formula  system  functional  remark  ¹⁷O C_Q [MHz]  electric-field-gradient (EFG) asymmetry η
a-InGaZnO4 cooled at a rate of 3 × 10¹² K/s  O atom (bonded to 2 In and 1 Zn; 3.64 Å from the defect) at an O vacancy (charge +2; the missing O was bonded to 2 Ga and 1 Zn; nearest metals Ga at 1.9 Å, Ga at 2.0 Å, Zn at 2.7 Å, Zn at 2.8 Å and Zn at 3.2 Å)  r²SCAN  such values missed their lab check; a learned potential made the glass  4.81  0.55